compound; symmetry; system; method; remark; result
Nb substituting for Zr in amorphous Ru50Zr50; -; mean over sites; DFT (r2SCAN); a learned potential made the glass; "electrons lost by Nb according to Bader charge analysis 0.98 e; V_Bader(Nb) 15.6 Å^3; m_Nb 0 Bohr magnetons; shortest interatomic distance from Nb 2.42 Å"
4H-silicon carbide; P6_3mc, No. 186; molybdenum on the silicon site, 4H polytype, charge +1, spin 1/2, on the quasi-cubic site of Si, about Cs symmetry, nucleus: C with 4 Si at 1.87 to 1.89 Å, 4.37 Å from the atom with the most spin, mean of 2 alike; r²SCAN on HSE06 geometries; in a test radical the isotropic part was over 25% off the all-electron value; "isotropic ¹³C hyperfine coupling constant 2.68 MHz; anisotropic ¹³C HFC A_aniso (A∥ = A_iso + 2A_aniso) 0.38 MHz"
cubic Y2O3; Ia-3; Ca on Y's site next to F on O's site, charge +1, spin 1/2, on the Y site with 6 O at a mean 2.28 Å, about C1 symmetry, nucleus: O with 3 Y at 2.31 to 2.55 Å and 1 Ca at 2.48 Å, with the most spin; r²SCAN on HSE06 geometries; in a test radical the isotropic part was over 25% off the all-electron value; "a_iso(¹⁷O) -70.0 MHz; uniaxial hyperfine constant b of the oxygen-17 nucleus (A∥ = a + 2b) -94.5 MHz"
bare, unpassivated (10-10) AlN; -; "surface N atom (bonded to 4 Al; 0.1 Å below the adsorbate-free surface's top heavy atom) beside reacted MoF6 (split into F4Mo (on Al and N) and 2 × F (on Al)), coverage 1.08 per nm²"; HSE06 ΔSCF on r²SCAN+rVV10 geometries; "its lab check passed, but had no case like this; other products may be lower"; "N 1s BE (vs. E_vac of the adsorbate-free surface, one-point calibration to experiment) 400.94 eV; N 1s CLS relative to the substrate component -0.18 eV"
bulk ZnF2; P42/mnm; etch reaction ZnF2(s) + 2 NMe3(g) → ZnF2(NMe3)2(g); r²SCAN+rVV10; -; overall reaction energy per atom removed 0.63 eV
H interstitial near the amorphous Al2O3/monolayer MoS2 interface; -; 0.3 Å into the monolayer MoS2 from interface 2, bonded to 1 O at charge +1, bonded to 1 S at charge -1; HSE06+D3(BJ); "one site in one model; includes a wider rearrangement of the stack; its depth differs with its charge; this method missed its lab check"; effective correlation energy U (negative for negative-U behavior), charge state 0 -3.21 eV
monoclinic hafnium dioxide; -; calcium–fluorine complex (Ca_Hf–F_i), net spin 1 μB at charge -2 and 0 μB at charge -3, in a metastable form at charge -2; DD-r²SCAN; "one charge is never the lowest (negative U); such values missed their lab check"; emission FWHM at 0 K for electron capture in charge state -2 0.63 eV
cubic diamond (carbon); -; beryllium–silicon complex (Be_C–Si_C), charge -1, spin 1/2, about C3v symmetry, nucleus: Si with 3 C at 1.75 Å and 1 Be at 1.86 Å, part of the defect and with the most spin; PBEsol on HSE06 geometries; the isotropic part lacks core polarization; "isotropic HFCC of ²⁹Si -515 MHz; axial spin-dipolar term b of the ²⁹Si A-tensor (A∥ = a_iso + 2b) -54.9 MHz"